Calculations on SiH₂Cl₂ on the α-Al₂O₃(11̄02) facet, hydroxylated with 4.1 terminal and 4.1 bridging OH per nm² (coverage 0.82 per nm², reacted: split into SiH2Cl (on O) and Cl (on Al), 1 Si-Cl bond opened) with RPBE-D3//r²SCAN+rVV10 (remark: not checked against measurements; other products may be lower) yield a reactive adsorption energy E_ads vs. gas-phase adsorbate (more negative = stronger binding) of -1.47 eV.

With HSE06 ΔSCF on r²SCAN+rVV10 geometries, we obtain for a Si atom (in I2Si; bonded to 2 I, and to Ge of the surface) of reacted SiI4 (split into I2Si (on Ge) and 2 × I (on Ge)) on bare Ge(100), with buckled dimers (p(2×2)) (coverage 0.78 per nm²) (remark: not checked against measurements; other products may be lower) a Si 2p3/2 XPS peak shift in binding energy, referenced to Si with 4 bonded I neighbours in SiI₄ vapour of -3.47 eV.

With LAK on r²SCAN geometries, we obtain for an O atom (bonded to 2 Ga and 1 Zn; 3.47 Å from the defect) at an O vacancy holding one H (charge +1; as H on metal; the missing O was bonded to 2 Ga and 1 Zn; nearest metals Zn at 1.7 Å, Ga at 1.8 Å, Ga at 3.1 Å, Ga at 3.3 Å and Ga at 3.3 Å) in amorphous oxide of Ga and Zn in the atomic ratio 2:1 (remark: such values missed their lab check; a learned potential made the glass) a ¹⁷O quadrupole coupling constant (C_Q) of 4.79 MHz.

Calculations on a vacancy–Ca defect pair (V(O)–Ca(Zr)) in monoclinic ZrO₂ (charge +1, spin 1/2, on the O site with 3 Zr at a mean 2.09 Å, about C1 symmetry, nucleus: Zr with 7 O at 2.03 to 2.27 Å, 2.15 Å from the atom with the most spin) with PBEsol on HSE06 geometries (remark: this charge is never the stable one; the isotropic part is numerically unsure by about 3 MHz; the isotropic part lacks core polarization) yield an a_iso(⁹¹Zr) of 6.99 MHz.

Calculations on a Zn–Cd defect pair (Zn(Ga)–Cd(Ga)) in wurtzite GaN [#186] (charge -1, spin 1/2, about C1 symmetry, nucleus: Ga with 4 N at 1.92 to 1.95 Å, 1.92 Å from the atom with the most spin) with PBEsol on HSE06 geometries (remark: the isotropic part lacks core polarization) yield a ⁶⁹Ga isotropic hyperfine coupling of -53.3 MHz and a b(⁶⁹Ga) (axial hf term, A∥ = a + 2b) of -2.06 MHz.

Calculations on NaCl-type GaN with 2.08% Li and 4.17% Ti substitution on the cation sublattice (zero pressure, one Ga₄₅Ti₂LiN₄₈ SQS) with DFT (LDA) (remark: the same calculation in HSE06 missed its lab check) yield a calculated band-gap energy (counting any defect levels) of 0.6 eV.

With DFT (r2SCAN), we obtain for a Zn atom (bonded to 3 O; to 4 O without the defect; 1.52 Å from the defect) at an O vacancy (charge 0; the missing O was bonded to 1 In, 1 Ga and 1 Zn; nearest metals Zn at 1.5 Å, In at 1.6 Å, Ga at 2.6 Å, Ga at 3.3 Å and In at 3.7 Å) in amorphous InGaZnO4 (cooled at 3 K/ps) (remark: such values missed their lab check; a learned potential made the glass) a C_Q(⁶⁷Zn) of 25.9 MHz and an asymmetry parameter η of the electric field gradient tensor of 0.31.

Calculations on a near-interface V_O at Si(001)/SiO₂, interface model 3 (0.1 Å into the amorphous SiO2 from interface 1, total charge 0, reaction: Si-Si + H2O → Si-OH + H-Si) with hybrid DFT (HSE06) (remark: one path at one site in one model; not checked against measurements) yield an Ea,fwd of 1.73 eV, a reverse activation energy of 2.42 eV and a reaction energy, ΔE of -0.68 eV.

Calculations on a C atom (in C13H17O4Zr; bonded to 3 H and O) of the adsorbed product of the step O-Zr(MeCp)2(OMe)* + O3 → O-Zr(MeCp)(OMe)(MeCpO3)* (earlier: Zr(MeCp)2Me(OMe) binds at O-H and loses Me as CH4) on (101) surface of α-cristobalite SiO₂ with a single-silanol density of 4.9 nm⁻² (θ = 0.61 nm⁻²) with r²SCAN+rVV10 (remark: the product may have lower forms) yield a bond length d(C-H) of 1.09 Å, a bond length d(C-O) of 1.43 Å and a z coordinate relative to the highest non-hydrogen atom of the slab without adsorbate of 2.3 Å.

Calculations on a surface Ta atom (bonded to H and 10 Ta; level with the adsorbate-free surface's top heavy atom; one of 2 alike) beside the adsorbed product of the step Et* → CH2=CH2* + H* (earlier: Et is adsorbed alone) on clean Ta(110) (θ = 0.81 nm⁻²) with RPBE ΔSCF on r²SCAN+rVV10 geometries (remark: the product may have lower forms) yield a Ta 4f7/2 BE (vs. EF, one-point calibration to experiment) of 21.87 eV and a Ta 4f7/2 binding energy shift relative to the substrate peak of 0.31 eV.

With PW6B95-D3(BJ)//ωB97X-D3(BJ), we obtain for the reactant complex of the gas-phase protolysis NbI5 + H2O2 → Nb(OOH)I4 + HI (singlet) (remark: not checked against measurements) a relative enthalpy ΔH at 298 K (isolated reactants taken as zero) of -55.8 kJ mol⁻¹.

Calculations on a lone Ti adatom at a step of V(110) whose edge runs along a close-packed row with r²SCAN+rVV10 (remark: this method missed its lab check on barriers) yield a step-edge crossing barrier for a downward hop, referenced to the adatom at the upper edge of 1.607 eV and an energy barrier for an adatom at the upper step edge to descend by exchange with a step-edge atom of 0.783 eV.